Simulation summary

DFT-r2SCAN predicts that ZrCoPdZn (F-43m) has a number of 4d electrons per zirconium atom in filled states of 3.3, a centroid of the occupied Zr 4d PDOS (E_F = 0) of -2.49 eV, a number of 3d electrons per cobalt atom in filled states of 7.8, a centroid of the occupied Co 3d PDOS (E_F = 0) of -2.07 eV, a number of 4d electrons per palladium atom in filled states of 9.2 and a centroid of the occupied Pd 4d PDOS (E_F = 0) of -3.84 eV.

DFT-r2SCAN gives orthorhombic RhY₃B₇ (No. 63) a number of 4d electrons per yttrium atom in filled states of 2.0, a centroid of the occupied Y 4d PDOS (E_F = 0) of -3.32 eV, a number of 4d electrons per rhodium atom in filled states of 7.9, a centroid of the occupied Rh 4d PDOS (E_F = 0) of -4.29 eV, a number of 2p electrons per boron atom in filled states of 2.4 and a centroid of the occupied B 2p PDOS (E_F = 0) of -4.25 eV.

r2SCAN+rVV10 gives TlDySe2 (R-3m) a number of 6s electrons per thallium atom in filled states of 1.9, a centroid of the occupied Tl 6s PDOS (E_VBM = 0) of -5.00 eV, a number of 6p electrons per thallium atom in filled states of 0.9, a number of 5d electrons per dysprosium atom in filled states of 1.8, a number of 4p electrons per selenium atom in filled states of 4.6 and a centroid of the occupied Se 4p PDOS (E_VBM = 0) of -2.73 eV.

DFT-r2SCAN predicts that Sm2MgIrO6 (P21/c) has a number of 5d electrons per samarium atom in filled states of 1.2, a centroid of the occupied Sm 5d PDOS (E_VBM = 0) of -4.32 eV, a number of 5d electrons per iridium atom in filled states of 6.7, a centroid of the occupied Ir 5d PDOS (E_VBM = 0) of -3.51 eV, a number of 2p electrons per oxygen atom in filled states of 5.0 and a centroid of the occupied O 2p PDOS (E_VBM = 0) of -3.84 eV.

DFT-r2SCAN predicts that LaIrCuAl5 (Imm2) has a number of 3d electrons per copper atom in filled states of 9.7, a centroid of the occupied Cu 3d PDOS (E_F = 0) of -4.16 eV, a number of 3p electrons per aluminum atom in filled states of 2.2 and a centroid of the occupied Al 3p PDOS (E_F = 0) of -3.66 eV.

r2SCAN+U predicts that monoclinic Na₅Ni₂C₂O₁₄P₂ (No. 6) has a number of 3d electrons per nickel atom in filled states of 8.1, a centroid of the occupied Ni 3d PDOS (E_VBM = 0) of -2.86 eV, a number of 2p electrons per carbon atom in filled states of 1.4, a centroid of the occupied C 2p PDOS (E_VBM = 0) of -6.42 eV, a number of 3p electrons per phosphorus atom in filled states of 1.1 and a centroid of the occupied P 3p PDOS (E_VBM = 0) of -5.17 eV.

DFT-r2SCAN predicts that cubic GaCr₆Si (No. 200) has a number of 3p electrons per silicon atom in filled states of 3.0 and a centroid of the occupied Si 3p PDOS (E_F = 0) of -4.26 eV.

DFT-r2SCAN predicts that orthorhombic Cr₃N (No. 20) has a number of 3d electrons per chromium atom in filled states of 4.9, a centroid of the occupied Cr 3d PDOS (E_F = 0) of -2.23 eV, a number of 2p electrons per nitrogen atom in filled states of 4.2 and a centroid of the occupied N 2p PDOS (E_F = 0) of -6.20 eV.

DFT-r2SCAN gives tetragonal Mn₃Ba₂As₂O₂ (No. 139) a number of 5p electrons per barium atom in filled states of 5.9, a centroid of the occupied Ba 5p PDOS (E_F = 0) of -13.87 eV, a number of 3d electrons per manganese atom in filled states of 5.4, a centroid of the occupied Mn 3d PDOS (E_F = 0) of -4.06 eV, a number of 4s electrons per arsenic atom in filled states of 1.7 and a centroid of the occupied As 4s PDOS (E_F = 0) of -11.69 eV.

DFT-r2SCAN gives orthorhombic Pt₃NiGe (No. 62) a number of 3d electrons per nickel atom in filled states of 8.8, a centroid of the occupied Ni 3d PDOS (E_F = 0) of -2.03 eV, a number of 5d electrons per platinum atom in filled states of 9.0, a centroid of the occupied Pt 5d PDOS (E_F = 0) of -3.73 eV, a number of 4s electrons per germanium atom in filled states of 1.5 and a centroid of the occupied Ge 4s PDOS (E_F = 0) of -9.90 eV.

DFT-r2SCAN gives tetragonal Al₃MgBa₂Ge₄ (No. 115) a number of 4p electrons per germanium atom in filled states of 3.4 and a centroid of the occupied Ge 4p PDOS (E_F = 0) of -3.02 eV.

DFT-r2SCAN gives orthorhombic Ga₂Ca₂BaGe₂ (No. 71) a number of 5p electrons per barium atom in filled states of 5.9, a centroid of the occupied Ba 5p PDOS (E_F = 0) of -13.37 eV, a number of 4s electrons per gallium atom in filled states of 1.2, a centroid of the occupied Ga 4s PDOS (E_F = 0) of -6.54 eV, a number of 4p electrons per gallium atom in filled states of 2.6 and a centroid of the occupied Ga 4p PDOS (E_F = 0) of -2.66 eV.

DFT-r2SCAN predicts that tetragonal AuRh₂Nb (No. 123) has a number of 4d electrons per niobium atom in filled states of 4.0, a centroid of the occupied Nb 4d PDOS (E_F = 0) of -3.72 eV, a number of 4d electrons per rhodium atom in filled states of 8.3, a centroid of the occupied Rh 4d PDOS (E_F = 0) of -3.06 eV, a number of 5d electrons per gold atom in filled states of 9.5 and a centroid of the occupied Au 5d PDOS (E_F = 0) of -5.72 eV.

DFT-r2SCAN predicts that Al₂Be₃Si₆O₁₈ beryl has a number of 3p electrons per aluminum atom in filled states of 0.7, a centroid of the occupied Al 3p PDOS (E_VBM = 0) of -4.12 eV, a number of 3p electrons per silicon atom in filled states of 0.9, a centroid of the occupied Si 3p PDOS (E_VBM = 0) of -4.82 eV, a number of 2p electrons per oxygen atom in filled states of 5.2 and a centroid of the occupied O 2p PDOS (E_VBM = 0) of -3.01 eV.

DFT-r2SCAN predicts that Sr2Rh2Sn (Fdd2) has a number of 4d electrons per rhodium atom in filled states of 8.8, a centroid of the occupied Rh 4d PDOS (E_F = 0) of -1.68 eV, a number of 5s electrons per tin atom in filled states of 1.5, a centroid of the occupied Sn 5s PDOS (E_F = 0) of -7.76 eV, a number of 5p electrons per tin atom in filled states of 3.1 and a centroid of the occupied Sn 5p PDOS (E_F = 0) of -2.67 eV.

DFT-r2SCAN predicts that monoclinic OsCaLi₂O₆ (No. 14) has a number of 5d electrons per osmium atom in filled states of 4.6, a centroid of the occupied Os 5d PDOS (E_VBM = 0) of -5.54 eV, a number of 2p electrons per oxygen atom in filled states of 4.9 and a centroid of the occupied O 2p PDOS (E_VBM = 0) of -2.08 eV.

DFT-r2SCAN predicts that orthorhombic Cu₃Si (No. 44) has a number of 3d electrons per copper atom in filled states of 9.7, a centroid of the occupied Cu 3d PDOS (E_F = 0) of -3.65 eV, a number of 3p electrons per silicon atom in filled states of 3.3 and a centroid of the occupied Si 3p PDOS (E_F = 0) of -4.98 eV.

DFT-r2SCAN predicts that tetragonal PdY₂ (No. 139) has a number of 4d electrons per yttrium atom in filled states of 2.0, a centroid of the occupied Y 4d PDOS (E_F = 0) of -1.64 eV, a number of 4d electrons per palladium atom in filled states of 9.3 and a centroid of the occupied Pd 4d PDOS (E_F = 0) of -3.42 eV.

r2SCAN+U gives monoclinic Co₂K₃F₇ (No. 5) a number of 3p electrons per potassium atom in filled states of 6.0, a centroid of the occupied K 3p PDOS (E_VBM = 0) of -11.87 eV, a number of 3d electrons per cobalt atom in filled states of 7.1, a centroid of the occupied Co 3d PDOS (E_VBM = 0) of -2.13 eV, a number of 2p electrons per fluorine atom in filled states of 5.8 and a centroid of the occupied F 2p PDOS (E_VBM = 0) of -3.62 eV.

DFT-r2SCAN predicts that Y4PtSe3 (Cmmm) has a number of 4d electrons per yttrium atom in filled states of 2.1, a centroid of the occupied Y 4d PDOS (E_F = 0) of -3.16 eV, a number of 5d electrons per platinum atom in filled states of 8.9, a centroid of the occupied Pt 5d PDOS (E_F = 0) of -3.68 eV, a number of 4p electrons per selenium atom in filled states of 4.7 and a centroid of the occupied Se 4p PDOS (E_F = 0) of -4.68 eV.

DFT-r2SCAN predicts that ScRhIrZn (Pmmm) has a number of 3d electrons per scandium atom in filled states of 1.9, a centroid of the occupied Sc 3d PDOS (E_F = 0) of -2.83 eV, a number of 4d electrons per rhodium atom in filled states of 8.5, a centroid of the occupied Rh 4d PDOS (E_F = 0) of -2.29 eV, a number of 5d electrons per iridium atom in filled states of 8.3 and a centroid of the occupied Ir 5d PDOS (E_F = 0) of -2.52 eV.

DFT-r2SCAN predicts that orthorhombic KSbNO₃F₃ (No. 61) has a number of 2p electrons per nitrogen atom in filled states of 1.8, a centroid of the occupied N 2p PDOS (E_VBM = 0) of -7.70 eV, a number of 2p electrons per oxygen atom in filled states of 4.5, a centroid of the occupied O 2p PDOS (E_VBM = 0) of -3.12 eV, a number of 2p electrons per fluorine atom in filled states of 5.6 and a centroid of the occupied F 2p PDOS (E_VBM = 0) of -3.43 eV.

DFT-r2SCAN predicts that monoclinic Ca₃As₂O₈ (No. 12) has a number of 4s electrons per arsenic atom in filled states of 0.5, a centroid of the occupied As 4s PDOS (E_VBM = 0) of -7.95 eV, a number of 4p electrons per arsenic atom in filled states of 1.2, a centroid of the occupied As 4p PDOS (E_VBM = 0) of -4.42 eV, a number of 2p electrons per oxygen atom in filled states of 5.1 and a centroid of the occupied O 2p PDOS (E_VBM = 0) of -2.07 eV.

DFT-r2SCAN gives monoclinic RuCdBa₂O₆ (No. 12) a number of 2p electrons per oxygen atom in filled states of 5.1 and a centroid of the occupied O 2p PDOS (E_F = 0) of -2.59 eV.